{"compound": "3C-SiC", "space_group": "F4̄3m", "system": "Cl_C, q = +3", "method": "DFT (r2SCAN)", "Cl-Si bond length (4 nearest Si atoms) [Å]": 2.29, "Cl–Si bond-stretching force constant (4 nearest Si neighbours) [eV/Å²]": 2.5}